Simulation summary

formula, symmetry, system, method, remark, result
"bare α-SiO2 (quartz) (0001), siloxane-closed", -, "one impact of a neutral 25 eV Kr atom, incident along the normal, aimed at a point 0.1 Å from the highest Si atom, on a line that passes 1.57 Å from O at the top and 1.51 Å from O 0.1 Å below the top, slab at 0 K", r2SCAN molecular dynamics, "one trajectory, not a mean", "Kr projectile depth at deepest penetration (from the topmost host atom, positive downward) -0.69 Å; minimum projectile–O separation during the impact 2.11 Å; minimum projectile–Si separation during the impact 1.74 Å; max. recoil KE of any Si slab atom 2.93 eV; max. recoil KE of any O slab atom 3.66 eV"
monoclinic HfO2, -, "Nb at the Hf position complexed with the O vacancy (NbHf–VO), charge +2, spin 1/2, on the O site with 3 Hf at a mean 2.08 Å, about C1 symmetry, nucleus: Nb with 6 O at 1.92 to 2.24 Å, part of the defect and with the most spin", HSE06 hybrid DFT, "transition-metal guests' couplings missed their lab check; the orbital term is left out, and may be large", anisotropic hyperfine constant b of ⁹³Nb (A∥ = a + 2b) 58.4 MHz
bare β-Ga2O3(010), -, "ordered monolayer of the carboxylic acid C5H10O2 (R-COOH → RCOO* + H*, R = butyl, H* on a surface anion), 4.37 molecules per nm², 3 per cell", optB88-vdW on rev-vdW-DF2 geometries, "not checked against measurements; the uncoated surface has a lower, rebuilt form", "ΔE_rxn per molecule (vs uncoated surface + gas, negative if favourable) -2.87 eV"
4H-SiC, -, "Si antisite on the C site complexed with vanadium at the Si position, 4H polytype, charge +2, spin 1/2, on the hexagonal site of C and the hexagonal site of Si, about Cs symmetry, nucleus: Si with 4 C at 1.88 to 1.90 Å, 3.59 Å from the atom with the most spin, mean of 2 alike", DD-PBE0 on HSE06 geometries, "rough, as it's sensitive to the k-mesh; the isotropic part lacks core polarization", Fermi-contact hyperfine coupling a for silicon-29 -9.28 MHz; ²⁹Si anisotropic hyperfine parameter b (with A∥ = a + 2b) -0.81 MHz
ferroelectric Pca2_1 Hf0.5Zr0.5O2(001) film sandwiched between O-terminated RuO2(100) electrodes under short-circuit conditions, -, "8 cation planes thick, ordered alloy, rutile RuO2 strained to fit the film, abrupt single-domain model, polarization counted from cubic fluorite, with 1/2 N added for each outermost cation at its top interface, polarized away from the top interface, at the interface that the polarization points toward", r2SCAN+rVV10, not checked against measurements; the film reconstructed here, surface density of contacts between the film's O and the electrode's Ru 7.6 per nm²; shortest contact distance between film O and electrode Ru atoms 1.85 Å; mean interfacial bond length between film O and electrode Ru 2.01 Å; surface density of contacts between the film's Zr and the electrode's O 6.3 per nm²; shortest contact distance between film Zr and electrode O atoms 2.03 Å; mean interfacial bond length between film Zr and electrode O 2.19 Å
interstitial C atom beneath the Mo(111) surface, -, "most stable subsurface site at depths of 2.15 to 4.3 Å, 1.9 C per nm²", rev-vdW-DF2, this method missed its lab check on pure metals, energy of absorption of carbon with respect to gaseous CH4 minus 2 H2 (negative when exothermic) 2.08 eV; relative energy vs. surface C 0.91 eV
amorphous oxide of Ga and Zn in the atomic ratio 1:1, -, "O atom (bonded to 1 Ga and 2 Zn at 1.84 to 1.92 Å), pristine, quenched model 6", r2SCAN meta-GGA, such values missed their lab check; a learned potential made the glass, C_Q(¹⁷O) 5.03 MHz; ηQ 0.54
alpha-Al2O3, R-3c, "La on Al's site next to Mg on Al's site, charge 0, spin 1/2, about C1 symmetry, nucleus: O with 4 Al at 1.85 to 1.98 Å, 2.58 Å from the atom with the most spin", HSE06 hybrid DFT, -, oxygen-17 hyperfine interaction tensor eigenvalue closest to zero 1.10 MHz; ¹⁷O A-tensor eigenvalue of intermediate magnitude 1.15 MHz; principal component of A(¹⁷O) with the largest absolute value -10.4 MHz; A_iso^core(¹⁷O) 2.98 MHz